DFT results

We ran LDA on ZnMnTe2 [P-3m1] (remark: not the ground state) and found that its wavenumber of the lowest-lying optical phonon at the Brillouin zone centre (negative if imaginary) is 80.65 1/cm. We ran r²SCAN on NbAlN2 [P-3m1] and found that its wavenumber of the lowest-lying optical phonon at the Brillouin zone centre (negative if imaginary) is 215.8 1/cm. When B2NP [R3m] is calculated with PBE, the wavenumber of the lowest-lying optical phonon at the Brillouin zone centre (negative if imaginary) is 294.1 1/cm. When rutile (TiO2) is calculated with MACE-MPA-0 (machine-learned potential), the wavenumber of the lowest-lying optical phonon at the Brillouin zone centre (negative if imaginary) is -111.4 1/cm. We ran PET-MAD-S 1.6 (machine-learned potential) on YHfC2 [R-3m] (on the lattice of YNbC2) and found that its wavenumber of the lowest-lying optical phonon at the Brillouin zone centre (negative if imaginary) is 153.9 1/cm. We ran PET-OMAD-S+D3(BJ) (machine-learned potential) on Sc2GaAl3N6 [Cm] and found that its wavenumber of the lowest-lying optical phonon at the Brillouin zone centre (negative if imaginary) is 175.3 1/cm. When Ga3AlAs4 [Amm2] (+2.25% shear strain between [100] and [010]) is calculated with GFN1-xTB (tight binding), the wavenumber of the lowest-lying optical phonon at the Brillouin zone centre (negative if imaginary) is 42.49 1/cm. When Ba2ZrRuO6 [Fm-3m] is calculated with SevenNet-l3i5 (machine-learned potential), the wavenumber of the lowest-lying optical phonon at the Brillouin zone centre (negative if imaginary) is 103.2 1/cm. When NbWO4 [Cmmm] (+3% biaxial strain in the (001) plane, other dimensions held) is calculated with PBE, the wavenumber of the lowest-lying optical phonon at the Brillouin zone centre (negative if imaginary) is 146.4 1/cm. When HgTe [P3221] is calculated with PET-OMAD-S (machine-learned potential), the wavenumber of the lowest-lying optical phonon at the Brillouin zone centre (negative if imaginary) is 17.79 1/cm. When AuInCr4Se8 [F-43m] is calculated with MACE-MPA-0 (machine-learned potential), the wavenumber of the lowest-lying optical phonon at the Brillouin zone centre (negative if imaginary) is 47.56 1/cm. When AgBiO2 [P4mm] is calculated with PBE, the wavenumber of the lowest-lying optical phonon at the Brillouin zone centre (negative if imaginary) is 85.27 1/cm. We ran MACE-MPA-0 (machine-learned potential) on 4H-Cu [P63/mmc] and found that its wavenumber of the lowest-lying optical phonon at the Brillouin zone centre (negative if imaginary) is 75.36 1/cm. When MgZn3S2Se2 [P3m1] is calculated with MACE-MPA-0 (machine-learned potential), the wavenumber of the lowest-lying optical phonon at the Brillouin zone centre (negative if imaginary) is 44.15 1/cm. When Mg3Zn2O5 [R-3m] is calculated with MACE-MPA-0 (machine-learned potential), the wavenumber of the lowest-lying optical phonon at the Brillouin zone centre (negative if imaginary) is 88.50 1/cm. We ran PBEsol on omega-phase Nb and found that its wavenumber of the lowest-lying optical phonon at the Brillouin zone centre (negative if imaginary) is -173.8 1/cm.